Calculated properties

With r2SCAN, we obtain for a (10-11)-oriented surface of CaSc2S3 (space group P-3m1, No. 164) (half a plane of Ca termination above S) a surface energy σ of 0.91 J m⁻².
With r2SCAN, we obtain for a (110)-oriented surface of Ba2Cu3P4 (space group Ibam, No. 72) (P termination above Ba) a surface energy σ of 0.62 J m⁻².